First-principles data

* B-tantalum pentoxide, interstitial Ru atom: HSE06 (remark: not converged with the cell's size; a lower state may be missing; less sure for a partly filled d or f shell; a charge may not be stable; an unsure finite-size correction; the carriers may be the host's own; the host's gap is unsure; this method missed its lab check) transition level ε(5+/6+) measured from the VBM 0.02 eV
* Sc$_{2}$O$_{3}$ with an amorphous structure, one He atom, at rest in the lowest-energy site of one cell, centered 2.1 Å from the nearest atom of the pristine glass, shortest contact He–Sc 2.14 Å: r2SCAN+rVV10 (remark: a learned potential made the glass) harmonic vibrational frequency of the guest's highest mode with the glass atoms frozen 520 cm-1, 2nd highest harmonic vibrational wavenumber of the guest in the rigid glass 420 cm-1, rigid-host harmonic frequency ω of guest mode 3 (in descending order of frequency) 250 cm-1
* O_i near the interfaces of the Hf$_{0.5}$Zr$_{0.5}$O$_{2}$/SiO$_{2}$/Si(001) stack, lower Si(001)/SiO$_{2}$ interface 4, 0.1 Å into the Si, charge 0 bonded to 2 Si, charge -2 bonded to 2 Si: HSE06 (remark: one site in one model; the defect moves or rebonds away from this site; not converged with the cell's size; its depth differs with its charge; this method missed its lab check) spacing of the (q/q−1) and (q+1/q) charge transition levels, U_eff = ε(q/q−1) − ε(q+1/q), at q = -1 -0.34 eV
* bare VN(100), recoil ejection of N from the surface, kick along the outward normal to the N atom, which has 5 N-V bonds to the surface and lies 0.09 Å below the highest atom, 0.67 nm² cell at 0 K: r2SCAN molecular dynamics (remark: not checked against measurements; r2SCAN probably overstates the slab's magnetism; from the kinematics of one elastic head-on hit from behind, so not a sputtering threshold) minimum He ion energy needed to transfer the threshold recoil energy 11.4 eV, minimum Ne ion energy needed to transfer the threshold recoil energy 8.14 eV, minimum Ar ion energy needed to transfer the threshold recoil energy 10.2 eV, minimum Kr ion energy needed to transfer the threshold recoil energy 16.0 eV, minimum Xe ion energy needed to transfer the threshold recoil energy 22.6 eV, incident e⁻ energy at the onset of ejection by direct momentum transfer 48.0 keV
* monoclinic (P21/c) ZrO2 with Gd on 12.5% of the cation sites and compensating vacancies on 3.12% of the O sites, clamped to the polar phase's (001) plane at +2% biaxial strain, in its own lowest orientation, one quasi-random Zr28Gd4O62 cell: r2SCAN+rVV10 ECN(Gd) 6.6, average bond distance of Gd to its bonded neighbors 2.311 Å, ECN(Zr) 6.5, average bond distance of Zr to its bonded neighbors 2.137 Å, ECN(O) 3.3, average bond distance of O to its bonded neighbors 2.151 Å
* a-HfO$_{2}$ on a-InGaZnO$_{4}$, Hf atom (bonded to 6 O at 2.03 to 2.22 Å; bonded to the added O; 0.6 Å into the amorphous HfO2 from the interface) at interstitial O (charge -2; 1.1 Å into the amorphous InGaZnO4 from the interface) in a stack: HSE06 ΔSCF (remark: atoms' shifts narrowly missed their lab check; one small model of the interface; includes a wider rearrangement of the stack; atoms move off their sites; the frozen core made Hf's shifts 21% too large in test molecules) Hf 4f core-level shift (CLS) referenced to the same atom in the defect-free cell -1.06 eV
* the reaction Ni(tmeda)Cl2* + Al(C2H5)2* → Ni(tmeda)Cl* + Al(C2H5)2Cl* on Al-terminated NiAl(100), tmeda: tetramethylethylenediamine: RPBE//rev-vdW-DF2 (remark: further bonds break past the saddle) E$_{TS}$ − E$_{IS}$, with the reactants adsorbed separately as the initial state 0.52 eV
* Si(001) with an overlayer of HfO$_{2}$, O vacancy with added H (charge +1; 1.7 Å into the amorphous HfO2 from the interface; nearest its centre are H at 0.0 Å, O at 1.0 Å and O at 2.2 Å) in a stack: PBEsol on HSE06 geometries (remark: atoms' shifts narrowly missed their lab check; one small model of the interface; atoms move off their sites; the passivant doesn't stay bonded at the defect) defect-induced Hf 4f BE shift without final-state effects (one atom 2.9 Å from the defect center, lower signed value of the 2 site types there) -0.02 eV, defect-induced chemical shift of the hafnium 4f binding energy (initial state, one atom, higher-valued of 2 environments at 2.9 Å from the defect centre) 0.29 eV, initial-state O 1s BE with the defect minus that without it, for one atom 2.9 Å from the defect center 0.41 eV, initial-state O 1s BE with the defect minus that without it, for one atom 3.3 Å from the defect center 0.02 eV, initial-state O 1s BE with the defect minus that without it, for one atom 3.4 Å from the defect center 0.26 eV, initial-state Si 2p BE with the defect minus that without it, for one atom 3.4 Å from the defect center -0.20 eV
* Ca/Ti co-doped zinc-blende Al$_{0.67}$Sc$_{0.33}$N (8.33% Ca and 8.33% Ti, as fractions of cation sites), fully relaxed, single Al$_{24}$Sc$_{16}$Ti$_{4}$Ca$_{4}$N$_{48}$ SQS: r2SCAN (remark: not checked against measurements) a-axis lattice constant 4.626 Å
* gaseous AlFCl, name: chlorofluoroaluminium: binary-encounter-Bethe (BEB) theory on G0W0 levels//ωB97X-D3(BJ) (remark: not checked against measurements) electron-impact TICS at 70 eV 7.22 Å², electron-impact TICS at 100 eV 7.02 Å², electron-impact TICS at 200 eV 5.59 Å², electron-impact TICS at 500 eV 3.30 Å², electron-impact TICS at 1000 eV 2.01 Å²
* α-alumina, Ni incorporated on the Al sublattice, charge 0, spin 1/2, about C1 symmetry, nucleus: O with 3 Al at 1.88 to 2.00 Å and 1 Ni at 1.89 Å, 1.89 Å from the atom with the most spin: HSE06 ¹⁷O isotropic hyperfine coupling constant 0.86 MHz, axial component of the ¹⁷O hyperfine tensor, (A∥ − A$_{iso}$)/2 5.42 MHz, nuclear quadrupole coupling constant of ¹⁷O -4.97 MHz, asymmetry parameter η 0.66, net unpaired spin inside the atomic Voronoi polyhedron -0.041 electrons, s-projected spin magnetization within the atom's PAW sphere -0.001 electrons
* S adsorbed on clean Ru(10-10), coverage 17.4 nm⁻², surface area of 0.92 nm² per cell: rev-vdW-DF2//r2SCAN+rVV10 (remark: a rebuilt layer, which a real surface needn't reach; r2SCAN+rVV10 missed its lab check on level shifts; r2SCAN+rVV10's magnetism here may be an artefact) E$_{vac}$ − E$_{F}$ 5.29 eV, work function shift with respect to the unmodified surface 0.28 eV
* monoclinic ZrO2 [P21/c], Y on Zr's site next to a vacancy of O, charge 0, spin 1/2, on the O site with 3 Zr at a mean 2.09 Å, about C1 symmetry, nucleus: Y with 6 O at 2.16 to 2.29 Å, part of the defect, 4.08 Å from the atom with the most spin: DD-PBE0 on HSE06 geometries net unpaired spin inside the atomic Voronoi polyhedron 0.144 electrons
* gaseous In(iPr)3, name: triisopropylindium: binary-encounter-Bethe (BEB) theory on Hartree-Fock orbitals with an ωB97M-V threshold (remark: this method missed its lab check) peak total electron-impact ionisation cross-section 29.3 Å²
* Ti–O bond cleavage in Ti(OH)$_{3}$-OTi(OH)$_{3}$ (a cluster model of TiO$_{2}$) by HF in aqueous solution, etchant at 1 mol/L, no additional explicit waters, path with prior binding of the new group to the metal: ωB97M-V/SMD//B3LYP-D4 (remark: this method missed its lab check; the change with temperature is unreliable; the metal has fewer neighbors than in many solids, so may react far more easily than its film; the metal may hold too few waters; ωB97M-V's barriers on metals are below measured ones; forms with a further bridge, which can be much lower, were left out) Gibbs free energy barrier at 80 °C (largest rise from the reactants or any preceding minimum) 71.7 kJ/mol, base-10 logarithm of the per-bond Eyring rate in s⁻¹ at 80 °C and an etchant concentration of 1 mol L⁻¹ 2.3
* baddeleyite-type hafnium oxide, hafnium–oxygen divacancy, O site with 3 Hf ligands, mean bond length 2.08 Å, net spin moment 1 μB when the charge is +1 and 0 μB when it is 0: r2SCAN (remark: such barriers missed their lab check, and real ones can be far lower) classical e⁻ capture barrier (CCD curve crossing, q$_{initial}$ = +1) 2.45 eV
* amorphous oxide of In and Ga in the atomic ratio 1:5, Ga atom (bonded to 4 O; 2.23 Å from the defect) at an O vacancy with two H 4.2 and 7.2 Å away (charge +2; as one H on metal and a hydroxyl; the missing O was bonded to 3 Ga; the metals nearest to the vacant site are Ga at 1.9 Å, Ga at 2.2 Å, Ga at 2.3 Å, Ga at 3.0 Å and Ga at 3.0 Å): HSE06 on r2SCAN geometries (remark: such values missed their lab check; a learned potential made the glass; the sign means little, as η is near 1) gallium-71 quadrupolar coupling C_Q 10.6 MHz
* RbNbO$_{3}$ in its perovskite form, stress-free, space group Amm2, pseudocubic axes a ≤ b ≤ c: LDA (remark: the same calculation in PBEsol on the r2SCAN+rVV10 structure missed its lab check; the perovskite cell is probably only metastable; the structure is a saddle, not a minimum) ε$_{∞}$ along a 6.21, optical dielectric constant along the b axis 5.50, cc component of the high-frequency dielectric tensor ε$_{∞}$ 5.50
* H-covered Si(111) with one adatom bound to each topmost Si, etch step (*Si)GeHCl2 + H(g) → *Si• + GeH2Cl2(g) (H• breaking the last Ge-Si back bond, from the Ge side), simulation cell of 1.15 nm²: r2SCAN+rVV10 (remark: not checked against measurements) pre-reaction adsorption energy (negative = favorable) -0.05 eV, relative energy of the separated products (separated reactants = 0) -0.66 eV
* gallium nitride (GaN), B incorporated on the Ga sublattice paired with Mn incorporated on the Ga sublattice, charge 0, spin 2, about C1 symmetry, nucleus: Mn with 4 N at 1.98 to 2.00 Å, part of the defect and with the most spin: r2SCAN on HSE06 geometries (remark: not checked against measurements) e²Qq/h (⁵⁵Mn) -19.7 MHz
* (111)-oriented bixbyite In$_{2}$O$_{3}$ with a bare surface, surface In atom (bonded to 5 O, and to O of the adsorbate; 0.9 Å below the adsorbate-free surface's top heavy atom; one of 2 alike) beside reacted HCOOH (split into CHO2 (on In) and H (on O)), adsorbate coverage of 0.56 per nm²: PBEsol ΔSCF on r2SCAN+rVV10 geometries (remark: other products may be lower) In 3d5/2 binding energy shift relative to the substrate peak 0.21 eV
* F⁻-induced Ta–O bond scission in the Ta$_{2}$O$_{5}$ model cluster TaO(OH)$_{2}$-OTaO(OH)$_{2}$ in water, 1 explicit waters added, 1 mol/L etchant, incoming group attaches to the metal first: ωB97M-V/SMD//B3LYP-D4 (remark: this method missed its lab check; the metal has fewer neighbors than in many solids, so may react far more easily than its film; the metal may hold too few waters; with so few waters the barrier may be far off; ωB97M-V's barriers on metals are below measured ones; forms with a further bridge, which can be much lower, were left out) gas-phase electronic component of the free-energy barrier at 25 °C 74.1 kJ/mol, solvation contribution to the Gibbs free energy of activation (implicit solvent, 25 °C) -25.4 kJ/mol, zero-point vibrational energy (ZPVE) contribution to the Gibbs energy of activation at 25 °C -3.0 kJ/mol, thermal enthalpy contribution to ΔG‡ at 25 °C -1.9 kJ/mol, entropic component of the activation free energy (−TΔS, 25 °C) 3.2 kJ/mol
* gaseous Mo(SiH3)2I4: ωB97X-D3(BJ) (remark: a species has a lower, rearranged form) μ 0.57 D
* reaction Ir(EtCp)(chd)* → Ir(chd)* + (EtCp)* on Ir(111) precovered with 5.0 O per nm², 1.61 nm² cell, chd: 1,3-cyclohexadiene: r2SCAN+rVV10//rev-vdW-DF2 (remark: the same calculation in rev-vdW-DF2 missed its lab check on clean surfaces' barriers; any barrier to entering the layer is left out; DFT didn't follow the whole path) transition-state energy referenced to the vapor-phase reactant -0.87 eV
* α-cristobalite SiO2(101) with 4.9 single silanols per nm², reaction O-B(OMe)2* + H2O → O-B(OH)(OMe)* + MeOH (co-reactant's ligand exchange; following O-H* + B(OMe)3 → O-B(OMe)2* + MeOH; the grafted B is bonded to one O of the surface), 1.63 nm² cell: HSE06-D3(BJ)//r2SCAN+rVV10 position of the reacted slab's lowest empty electronic state relative to E$_{vac}$ after release of any product gas -1.47 eV
* molybdenum disilicide (MoSi$_{2}$) [#139], site-exchange disorder, S = 0.76, where S = 1 is full order and S = 0 a random alloy, magnetic moments started ferromagnetic: PBEsol (remark: relaxed without spin) d$_{min}$(Mo–Mo) 2.47 Å, shortest Mo–Si distance 2.32 Å, d$_{min}$(Si–Si) 2.30 Å
* carbon in place of silicon close to where SiO$_{2}$ meets the polar surfaces of the 4H polytype of SiC, 1.4 Å from the SiO$_{2}$/4H-SiC(000-1) C-face interface (interface 2), on the 4H-SiC side: HISS (remark: one site in one model; one charge is only metastable; includes a wider rearrangement of the stack; the same calculation in HSE06 missed its lab check) 0/-2 trap level above the valence band edge of 4H-SiC 3.93 eV, -1/-2 trap level above the valence band edge of 4H-SiC 3.91 eV
* regular (non-defect) O atom near the interface of an amorphous Al$_{2}$O$_{3}$ overlayer on ZnO(11-20), 5.3 Å into the amorphous Al2O3 from interface 2, total charge +1, reaction: among the atoms of O-H, a step that breaks O-Al, Al-O, Al-O, Al-O and O-H and forms O-H, Al-O, Al-O, Al-O, Al-O and Al-O: r2SCAN + harmonic transition-state theory (remark: one path at one site in one model; a more direct path may be much lower; HSE06 and r2SCAN have different tops; only H's modes are counted; no tunnelling; not checked against measurements) forward H/D kinetic isotope effect at 125 °C 3.6, forward H/D kinetic isotope effect at 400 °C 2.3, ratio of reverse rate constants for H and D, k$_{r}$(H)/k$_{r}$(D), at 125 °C 3.2, ratio of reverse rate constants for H and D, k$_{r}$(H)/k$_{r}$(D), at 400 °C 2.1
* fluorinated wurtzite ZnO(10-10), with 11.9 F per nm², surface Zn atom (bonded to O and 2 F, and to O of the adsorbate; 0.9 Å below the adsorbate-free surface's top heavy atom) beside intact adsorbed MeOH, coverage 0.75 per nm²: HSE06 ΔSCF on r2SCAN+rVV10 geometries (remark: its lab check passed, but had no case like this; the surface is metastable, as it has a lower form; its calibration, in a metal, may not carry over) Zn 2p3/2 core ionization energy (relative to the vacuum level of the surface with no adsorbate, calibrated using one experimental peak) 1028.10 eV
* amorphous oxide of In and Zn in the atomic ratio 1:3, Zn atom (bonded to 4 O; 3.49 Å from the defect) at an O vacancy holding two H (charge 0; as two H on metals; the missing O was bonded to 3 In and 1 Zn; nearest metals In at 1.7 Å, Zn at 2.3 Å, In at 2.4 Å, In at 2.7 Å and In at 3.6 Å): HSE06 on r2SCAN geometries (remark: such values missed their lab check; a learned potential made the glass) C_Q(⁶⁷Zn) 26.0 MHz
* gaseous TePhCl, name: chloro(phenyl)tellurium: B2GP-PLYP-D3(BJ)//ωB97X-D3(BJ) (remark: not checked against measurements; spin-contaminated) vertical detachment energy of the anion 2.68 eV
* an adlayer of MeCp on Si-terminated HfSi(210) (axes b < c < a), 2.14 nm² cell: r2SCAN+rVV10//rev-vdW-DF2 (remark: not checked against measurements) mean energy of formation per adsorbate from CH$_{4}$(g) and H$_{2}$(g) at 3.3 per nm² 6.17 eV